Calculated properties

Cu2 Mo1 Pt3(101) in P4/mmm, No. 123, 10.7 Å slab by OFR2 (remark: doubtful: it includes the strain energy of another functional's geometry) => E_surf 2.24 J m-2
gold (Au) in R-3m, No. 166, (0001)-oriented surface, 7.1 Å slab by EAM (force field) => E_surf 0.79 J m-2 [expt.: Au (fcc, Fm-3m): mean surface energy 1.4 J/m²]
Al6 Cu1 Ni1 Pt2(11-20) in P3m1, No. 156, 8.3 Å slab by LDA (remark: doubtful: it includes the strain energy of another functional's geometry) => E_surf 1.78 J m-2
C2 Ca1 Ru2(100) in I4/mmm, No. 139, 5.7 Å slab by HSE06 (remark: doubtful: it includes the strain energy of another functional's geometry) => E_surf 1.48 J m-2